Calculations on the aqueous cleavage of the Si-C bond of SiH-CH2 at a corner of the cage Si4(CH2)6, whose other corners bear H (a cluster model of SiC) by acid hydrolysis with H3O⁺ (3 additional explicit water molecules, 1 M etchant, dissociative pathway) with LC-ωPBE-D3(BJ)/SMD//B3LYP-D4 (remark: this method missed its lab check; probably too high, as the hydronium must stay beside the bond) yield a Gibbs free energy of the reactant complex relative to the separated reactants at 25 °C of 32.0 kJ/mol, a TS1 free energy relative to the separate reactants at 25 °C (3 H transfers) of 167.6 kJ/mol, a G_rel of the first intermediate (uncleaved bond) at 25 °C, referenced to the free reactants of 162.4 kJ/mol, a G_rel of Int2 (bond cleaved without replacement, T = 25 °C, isolated reactants as zero) of 179.6 kJ/mol and a free energy of the product complex with respect to the isolated reactants at 25 °C of -25.4 kJ/mol.
With LAK ΔSCF on r²SCAN geometries, we obtain for an In atom (neighbours O at 2.09, 2.18, 2.21, 2.34 and 2.43 Å; H at 1.74 Å; nearest metal Ga at 3.11 Å; 1.74 Å from the defect) at interstitial H (charge -1; as H on metal; nearest metals In at 1.7 Å, In at 2.1 Å, In at 2.9 Å, Ga at 3.0 Å and In at 3.6 Å) in amorphous indium gallium oxide with an atomic In:Ga ratio of 3:1 (remark: not checked against measurements; a learned potential made the glass; usually not the lowest form at this charge; includes a lasting rearrangement of the glass; without the cell's charged background, about 0.2 eV higher per unit of positive charge) a XPS chemical shift ΔEb of the In 3d level relative to its mean in the defect-free film of -0.10 eV.
Calculations on ion-pair production in the gas phase (e + NbCl4(NCO) → NbCl3(NCO)⁺ + Cl⁻ + e) with CCSD(T)//ωB97X-D3(BJ) (remark: not checked against measurements; some of this molecule's thresholds have a large triples correction) yield a minimum energy thermochemically required for the reaction at 0 K of 6.98 eV.
Calculations on the reaction InMe3 → InMe2* + Me* (dissociative adsorption) on clean (-111) face of m-HfO2 (1.31 nm² surface cell) with RPBE//r²SCAN+rVV10 (remark: not checked against measurements) yield a binding energy of the reactant to the surface (negative if bound) of 0.00 eV and a ΔE from reactants at infinite separation to product of 0.09 eV.
With rev-vdW-DF2, we obtain for the reaction Ni(tmeda)Cl2* + Al(N(CH3)2)2* → Ni(tmeda)Cl* + Al(N(CH3)2)2Cl* on Al-terminated NiAl(100) (tmeda: tetramethylethylenediamine) (remark: this method puts whole depositions too far uphill) a reaction energy at infinite separation of the adsorbed species of -0.49 eV.
With r²SCAN+rVV10, we obtain for a lone Al adatom at a square-microfaceted A step on Ir(111) (remark: this method missed its lab check on barriers) an upper-terrace diffusion barrier (hopping) of 0.266 eV, an energy barrier for hops parallel to the step, at its lower edge of 0.858 eV, an interlayer hopping barrier Ea, upper step edge → lower terrace of 0.223 eV, an ES barrier for descent by hopping, E_saddle(step) − E_saddle(terrace) of 0.020 eV, a push-out barrier for step descent, from the upper edge of 0.616 eV and an additional step-edge barrier for exchange descent, taken as descent saddle energy minus terrace saddle energy of 0.414 eV.
With B3LYP-D4/C-PCM, we obtain for the intermediate in the aqueous oxidation of the Ga-As bond of Ga(OH)2(H2O)-AsH2 (a cluster model of GaAs) by H2O2 with H3O⁺ (3 further explicit waters, etchant at 1 mol/L, its parts already together, multistep oxidation; at this point: with the bond whole and a new group other than water on the metal) an internuclear distance of the scissile Ga–As bond to the leaving group of 2.411 angstrom.
Calculations on a Zr substitutional on Si complexed with interstitial Cu (Zr(Si)–Cu(i)) in α-quartz silicon dioxide (charge 0, spin 1/2, about C1 symmetry, nucleus: O with 1 Si at 1.59 Å and 1 Zr at 1.99 Å, 2.69 Å from the atom with the most spin) with DD-PBE0 on HSE06 geometries (remark: this charge is never the stable one) yield a ¹⁷O Fermi contact term of -29.8 MHz, a ¹⁷O anisotropic hfi parameter (A∥ − a)/2 of -12.5 MHz, a CQ(¹⁷O) of -2.90 MHz and a site spin magnetisation (Voronoi-cell integration) of 0.092 electrons.
With r²SCAN, we obtain for diffusion of interstitial B in tantalum mononitride in P-62m (equilibrium configuration B replacing N (host N ejected), highest transition state on the [001] path, 1-fold N coordination, N sublattice displaced off ideal sites) a minimum B-N distance of 1.32 angstrom, a distance from B to the nearest ideal N lattice site (vacant) of 0.67 angstrom and a jump length of B of 2.35 angstrom.
Calculations on S adsorbed on Al-terminated Al3Ta(110) (sulfur coverage of 1.4 nm⁻², most stable position) with rev-vdW-DF2 yield a maximum displacement of the host atoms of 0.19 angstrom and an E_strain(host) of 0.25 eV.
With RPBE on r²SCAN+rVV10 geometries, we obtain for the short-circuited W(110)/Pca2_1-Hf0.5Zr0.5O2(001)/W(110) heterostructure (8 cation planes thick, ordered alloy, bcc W strained to fit the film, abrupt single-domain model, polarization counted from cubic fluorite, with 1/6 O removed for each outermost cation at its top interface, polarized away from the top interface) (remark: not checked against measurements) an out-of-plane electric field in the film (negative when opposite to the polarization) of 2.9 MV/cm.
With B3LYP-D4/C-PCM, we obtain for the second transition state in the aqueous cleavage of the Si-O bond of Si(OH)-O at a corner of the cube Si8O12, whose other corners bear H (a cluster model of SiO2) by F⁻ (3 further explicit waters, etchant at 1 mol/L, associative path; at this point: Si-O breaks) an internuclear distance of the scissile Si–O bond to the leaving group of 2.359 angstrom.
With LAK on r²SCAN geometries, we obtain for the O atom (of those within 4 Å) whose 1s level changes most at an O vacancy holding one H (charge -1; with two electrons trapped on metals) in amorphous gallium zinc oxide with an atomic Ga:Zn ratio of 1:2 (remark: such values missed their lab check; a learned potential made the glass; some sites may ionize in a larger cell; some sites include a lasting rearrangement of the glass; most sites are probably less stable than at charge +1) a mean absolute nuclear quadrupole coupling constant C_Q of oxygen-17 across 23 sites of 3.01 MHz, a minimum absolute nuclear quadrupole coupling constant C_Q of oxygen-17 among 23 sites of 1.14 MHz, a largest absolute ¹⁷O quadrupole coupling constant C_Q among 23 sites of 5.32 MHz, a variability (1 SD) in the magnitude of the ¹⁷O QCC (C_Q) across 23 sites of 1.22 MHz, a mean absolute nuclear quadrupole coupling constant C_Q of oxygen-17 across the 7 sites bonded to 1 gallium and 2 zinc neighbours of 4.15 MHz and a mean absolute nuclear quadrupole coupling constant C_Q of oxygen-17 across the 6 sites bonded to 1 gallium and 3 zinc neighbours of 2.54 MHz.
Calculations on Pt on In's site in zinc-blende InP in F-43m (charge +1, spin 1, about Cs symmetry, nucleus: Pt with 4 P at 2.32 to 2.36 Å, part of the defect and with the most spin) with HSE06 (remark: transition-metal guests' couplings missed their lab check; the ground state is unsure; the orbital term is left out, and may be large) yield an anisotropic ¹⁹⁵Pt hyperfine coupling constant b (A∥ = a + 2b) of -94.6 MHz.
With rev-vdW-DF2, we obtain for the band of the bend of OH bonded to two Al (the 2nd highest in wavenumber of 3 such; 2 modes per cell) at the reacting site before the step O-H* + Si(nPr)Cl3 → O-Si(nPr)Cl2* + HCl on hydroxyl-terminated α-Al2O3(0001) (15.3 μ-OH/nm²) (1.4 nm² supercell) (remark: not checked against measurements; less sure, as it couples to atoms that were held) an IR intensity per cell with the field normal to the surface of 4.9 km/mol.
Calculations on a Si dangling bond (backed by two Si and one Ge, a centre of the Pb family) near the interface of SiO2/Si0.5Ge0.5(001) strained to Si (0.9 Å into the Si0.5Ge0.5 from interface 1, total charge 0, reaction: Si-H + H′2 → Si-H′ + HH′) with HSE06 (remark: one path at one site in one model; this method missed its lab check) yield a barrier for the forward reaction of 2.50 eV.
Calculations on a shorted capacitor of wurtzite Al0.67Sc0.33N (0001) between Pt(111) electrodes (8 cation planes thick, ordered alloy with zigzag chains of the rarer cation, fcc Pt strained to fit the film, single domain, with In in place of all the outermost cations at its top interface) with RPBE on r²SCAN+rVV10 geometries (remark: not checked against measurements; a band edge is near the Fermi level in r2SCAN+rVV10, so carriers may spill into the film; an interface reacted; such voltages were far off in lab checks, mostly with the wrong sign) yield a built-in potential difference at zero D field (electron SBH, top minus bottom) of 0.80 V.
With transition-state theory on RPBE with r²SCAN+rVV10's prefactor, we obtain for Ti_1 on Ag(110) (remark: the same calculation in r2SCAN+rVV10 missed its lab check on barriers; the adatom is metastable, as it's lower once it enters or rearranges the surface; the prefactor is assumed, and may be tenfold off) a rate constant kex(25 °C) per path for exchange with a surface atom of 4.6e+10 s⁻¹ and a rate constant kex(100 °C) per path for exchange with a surface atom of 1.2e+11 s⁻¹.
Calculations on Zr migration by the vacancy mechanism in Ta2AlC in P63/mmc (starting from Zr on Al's site and a vacancy of Al, whose lowest pair has Zr moved to Ta's site) with RPBE on r²SCAN geometries (remark: the same calculation in r2SCAN missed its lab check; diffusion in real samples may be far faster) yield a diffusion activation energy at the equilibrium vacancy concentration, bulk Al reference of 3.77 eV.
Calculations on the reaction MoO2Cl2* → MoOCl2* + O* on Mo(110) precovered with 7.1 CO per nm² (1.12 nm² cell) with rev-vdW-DF2 (remark: this method missed its lab check on clean surfaces' barriers; it may split as it lands) yield a forward activation barrier from the adsorbed reactant of 0.42 eV.
With RPBE at r²SCAN's lattice, we obtain for a S substitutional on As complexed with a Sn substitutional on Ga (SAs–SnGa) in zinc-blende gallium(III) arsenide (charge 0, C3v symmetry, local vibrational mode: the only one, 2-fold degenerate) (remark: the structure may be metastable in r2SCAN) a harmonic wavenumber for a supercell of 64 lattice sites with single-k-point sampling of 313 cm^-1.
With r²SCAN+rVV10//rev-vdW-DF2, we obtain for the elementary step RhCl(CO)₂* → RhCl(CO)* + CO* on Rh(211) at an B precoverage of 10.3 nm⁻² (1.07 nm² cell) (remark: the same calculation in rev-vdW-DF2 missed its lab check on clean surfaces' barriers; it may split as it lands; the slab's lower magnetic state isn't used) a forward activation barrier from the adsorbed reactant of 0.18 eV.
With r²SCAN+rVV10 on rev-vdW-DF2 geometries, we obtain for an ordered monolayer of the amine C12H27N (R-NH2 → RNH2*, R = dodecyl) on adsorbate-free rutile-type GeO2(110) (surface density 2.8 molecules per nm², 1 in each cell) (remark: this kind of calculation missed its lab check; sensitive to the slab's thickness; such changes were mostly too negative) a work function shift relative to the uncoated surface, from the vacuum potential step in the absence of band bending of -2.82 eV.
With ωB97M-V//ωB97X-D3(BJ), we obtain for the gas-phase reaction of the precursor Rh(C2H4)2(acac) with the co-reactant PH3, giving RhH(C2H4)2(acac)(PH2) by oxidative addition (acac: acetylacetonate) a κ_Eckart (highest TS, 100 °C) of 1.1, a κ_Eckart (highest TS, 200 °C) of 1.1, a κ_Eckart (highest TS, 300 °C) of 1 and a κ_Eckart (highest TS, 400 °C) of 1.
Calculations on the (10-11) surface of AlN in P63mc (wurtzite structure, 18.9 Å slab, relaxed in the 1×1 cell, cut between atomic planes 0.39 Å apart, with Al outermost on both sides) with r²SCAN (remark: may depend on the slab's thickness) yield an E_vac − EF (the lower of its 2 distinct values) of 4.02 eV and an E_vac − EF (the higher of its 2 distinct values) of 4.45 eV.
Calculations on the Co(CH2CHCH) adsorbate on the Co/Si-terminated CoSi2(110) facet with rev-vdW-DF2 (remark: some starts fell apart, so it may be short-lived) yield a nearest-neighbour Co_ads–Si_surf distance of 2.27 angstrom, a shortest bond between an Co atom of the adsorbate and an Co atom of the surface of 2.54 angstrom, a nearest-neighbour C_ads–Si_surf distance of 1.87 angstrom, a nearest-neighbour C_ads–Co_surf distance of 2.22 angstrom, a maximum Co-C bond length within the adsorbate of 2.13 angstrom and a maximum C-H bond length within the adsorbate of 1.12 angstrom.
Calculations on the As_2O≡Ga• defect near the interface of Al2O3 on cation-ended In0.5Ga0.5As(001) (0.5 Å into the In0.5Ga0.5As from interface 1, the upper cation-terminated (001) face of In0.5Ga0.5As against Al2O3, total charge 0, reaction: among the atoms of Ga• + HCl, a step that breaks As-In, In-O, O-Al and Cl-H and forms In-O, In-Cl, Ga-H and Al-O) with r²SCAN (remark: one path at one site in one model; an end point may not be fully relaxed; the reactants have a lower arrangement; not checked against measurements) yield an energy of the reaction-path starting point relative to the neutral dangling bond and HCl at infinite separation of -0.08 eV.
Calculations on interstitial S (S(i)) in molybdenum hemicarbide in Pbcn (ground-state site, S displaces host C from its site, 6-fold Mo coordination, ejected C off the lattice, S supplied by H2S, H2 released) with r²SCAN (remark: not checked against measurements; the lowest interstitial has a host atom off its site, which may take a high barrier to reach; in the undisturbed crystal it would dissolve less, bind to vacancies more strongly and perhaps move faster) yield an energy of solution ΔE_sol (ZPE not included) of 3.17 eV and an E_sol (with ZPE) of 3.11 eV.
Calculations on a wurtzite Zn0.67Mg0.33O(0001) capacitor with Ti(0001) electrodes under short-circuit boundary conditions (monodomain ordered-alloy slab of 8 cation planes, minority cations forming zigzag chains, hcp Ti strained to be commensurate with the slab) with r²SCAN+rVV10 (remark: not checked against measurements; an electrode reconstructed; an interface reacted; a band edge is near the Fermi level in r2SCAN+rVV10, so carriers may spill into the film) yield a Pz(film center)/Pz(bulk) of 101 %.
Calculations on interstitial Mo (Mo(i)) in stibnite antimony(III) sulfide (under the most favourable growth conditions for the dopant, Δμ_Mo = -1.92 eV relative to the elemental phase) with r²SCAN+rVV10 with HSE06 band edges (remark: a lower state may be missing; not checked against measurements) yield an energy of formation for net charge -2 with the electron chemical potential at the VBM of 6.03 eV, an energy of formation for net charge -3 with the electron chemical potential at the VBM of 7.52 eV, an energy of formation for net charge -4 with the electron chemical potential at the VBM of 9.27 eV and an E_form (EF at midgap) of 2.50 eV.
Calculations on the reaction N2H4* → 2 NH2* on Ru(0001) precovered with 1.3 hfac per nm² (1.59 nm² cell, hfac: hexafluoroacetylacetonate) with harmonic transition-state theory on RPBE//rev-vdW-DF2 yield a log10 of the forward rate coefficient in s⁻¹ at 200 °C of 8.2, a log10 of the forward rate coefficient in s⁻¹ at 300 °C of 9.2, a log10 of the forward rate coefficient in s⁻¹ at 400 °C of 9.8 and a log10 of the backward rate constant in site⁻¹ s⁻¹ at 300 °C and unit coverages of -0.1.
With r²SCAN, we obtain for a Ga atom (bonded to 4 O; 3.85 Å from the defect) at an O vacancy with one H 3.0 Å away (charge -1; as H on metal; the missing O was bonded to 1 In and 2 Zn; the metals nearest to the vacant site are In at 1.5 Å, Zn at 1.7 Å, Zn at 2.6 Å, Ga at 3.1 Å and Zn at 3.1 Å) in amorphous In-Ga-Zn oxide (In:Ga:Zn = 1:1:4) (remark: such values missed their lab check; a learned potential made the glass; metals trap two of the electrons, and in HSE06 such forms are almost never as stable as charge +1) a ⁷¹Ga quadrupolar coupling constant C_Q of 11.8 MHz and an asymmetry parameter of the nuclear quadrupole interaction of 0.60.